Calculations on the ionizing collision of an electron with a free MnCl(CO)3 molecule producing Mn(CO)3 + Cl⁺ + 2e with B2GP-PLYP-D3(BJ)//ωB97X-D3(BJ) (remark: not checked against measurements; spin-contaminated) yield a thermochemical threshold energy at 0 K of 17.83 eV.
Calculations on the gas-phase dissociative ionization e⁻ + Mo(NtBu)2Br → Mo(NtBu)2⁺ + Br + 2 e⁻ with ωB97M-V//ωB97X-D3(BJ) (remark: not checked against measurements) yield a thermochemical threshold energy at 0 K of 10.33 eV.
With CCSD(T)//ωB97X-D3(BJ), we obtain for the gas-phase dissociative electron attachment e⁻ + TiOCl → TiCl + O⁻ (remark: not checked against measurements; some of this molecule's thresholds have a large triples correction) a thermochemical threshold energy at 0 K of 5.83 eV.
With ωB97M-V//ωB97X-D3(BJ), we obtain for the gas-phase dissociative ionization e⁻ + GeH(OMe)2 → GeH(OMe) + OCH3⁺ (rearranged) + 2 e⁻ (remark: not checked against measurements) a thermochemical threshold energy at 0 K of 9.20 eV.
With PBE0-D3(BJ)//ωB97X-D3(BJ), we obtain for dissociative electron ionisation of an isolated ClOF molecule into ClO⁺, atomic fluorine and 2 outgoing electrons (remark: not checked against measurements) a thermochemical threshold energy at 0 K of 12.30 eV.
Calculations on the gas-phase dissociative electron attachment e⁻ + RhCp(py) → Rh(py) + Cp⁻ (py: pyridine) with PBE0-D3(BJ)//ωB97X-D3(BJ) (remark: not checked against measurements) yield a thermochemical threshold energy at 0 K of 2.00 eV.
With r2SCAN-D4//ωB97X-D3(BJ), we obtain for the gas-phase dissociative electron attachment e⁻ + CoCl2(OMe2) → CoCl2⁻ + Me2O (remark: not checked against measurements) a thermochemical threshold energy at 0 K of -1.69 eV.
Calculations on the reaction ReCl2(g) + e⁻ → ReCl⁺(g) + Cl⁻(g) + e⁻ with B2GP-PLYP-D3(BJ)//ωB97X-D3(BJ) (remark: not checked against measurements) yield a thermochemical threshold energy at 0 K of 8.84 eV.